First-principles data

## B4ReU (space group Cmmm)
PBEsol results
formation energy: -0.55 eV atom⁻¹

## CoFe5Ni4 (space group P4/mmm)
MEAM (force field) results
mean atomic volume: 11.5 Å³/atom

## Cu2O (cuprous oxide) (space group Cmcm), (100)-oriented surface, d_slab = 3.7 Å
vdW-DF3-opt2 results
remark: doubtful: it includes the strain energy of another functional's geometry
surface energy: 0.70 J/m^2

## Au9CuIn2 (space group P4/mmm), Ga substituting for Au (site 4 of 4), 1 in 18
PBEsol results
DOS near EF (about ±0.4 eV): 0.291 states/eV per atom

## GeHfO8Si2 (space group Immm), neutral silicon vacancy, 48-atom cell, μi = μi(pure element)
AM05 results
remark: doubtful: it includes the strain energy of another functional's geometry
E_f: 13.13 eV

## CuC3NH4I (space group P-1), sheet, 2 layers
PET-MAD-S 1.6+D3(BJ) (machine-learned potential) results
energy of cleavage: 0.25 J/m^2

## CuHf4Zn3 (110) (space group P4/mmm), d_slab = 11.4 Å
r2SCAN+D3(BJ) results
DOS near EF (about ±0.2 eV): 0.879 states/eV per atom

## bcc vanadium (111), d_slab = 16.2 Å
HSE12 results
vacuum work function: 4.03 eV
observed: V (bcc, Im-3m): work function 4.3 eV (photoelectric emission)

## CuHf4Zr (space group P4/mmm)
PBEsol results
formation energy: -0.05 eV atom⁻¹

## Al3C3Hf4Nb2 (space group C2/c), indium at the aluminum position (site 2 of 2), substitution level 1/6
r2SCAN+SOC results
DOS near EF (about ±0.4 eV): 0.330 states/eV per atom

## CoNbTe2 (space group P3m1), free-standing 2D crystal, 1-layer slab
LAK results
remark: doubtful: it includes the strain energy of another functional's geometry
formation energy: -0.31 eV atom⁻¹

## Ag9Zn2Ga (space group P4/mmm), neutral Zn-on-Ag antisite (site 4 of 4), 24-atom cell, from the pure elements
PET-OMat-S (machine-learned potential) results
E_f: -0.01 eV

## In4PSb3 (11-20) (space group R3m), d_slab = 9.0 Å
HSE06 results
ionization potential: 5.07 eV

## KNaRbSb (space group F-43m), bismuth at the antimony position, substitution level 1/8
r2SCAN results
calculated largest energy gap near the Fermi level: 1.221 eV
calculated gap between the highest occupied and lowest unoccupied levels: 1.221 eV

## Ni2RuW (space group I4/mmm)
WC results
remark: doubtful: it includes the strain energy of another functional's geometry
formation energy: -0.03 eV atom⁻¹

## Rh5Sc4Zr (101) (space group P4/mmm), d_slab = 12.4 Å
vdW-DF results
calculated band-gap energy: 0.00 eV